Within r²SCAN, Mn2Fe5 [P-1, no. 2] is found to have an elastic tensor component C44 of 104 GPa, an elastic tensor component C55 of 69.3 GPa, an elastic tensor component C66 of 82.0 GPa, an elastic tensor component C14 of 11.4 GPa, an elastic tensor component C15 of 25.6 GPa and an elastic tensor component C16 of -29.4 GPa.

Within r2SCAN+U, Mn3Cr2O8 [C2/m, no. 12] is found to have an elastic tensor component C11 of 239 GPa, an elastic tensor component C12 of 98.0 GPa, an elastic tensor component C13 of 64.6 GPa, an elastic tensor component C22 of 358 GPa, an elastic tensor component C23 of 90.1 GPa and an elastic tensor component C33 of 210 GPa.